Simulation summary

sodium chromium titanium selenide (Na3Cr3TiSe8) (R-3m); r2SCAN meta-GGA; average volume of sodium atoms by Bader partitioning 9.6 Å^3; average volume of chromium atoms by Bader partitioning 10.7 Å^3; average volume of titanium atoms by Bader partitioning 9.7 Å^3; average volume of selenium atoms by Bader partitioning 32.1 Å^3
Bi2SeS2 (R-3m); r²SCAN+rVV10; electron effective mass 0.23 mₑ